{"compound": "K3Cu3As2", "space_group": "R-3m", "method": "r2SCAN", "volume per atom [A^3/atom]": 24.5}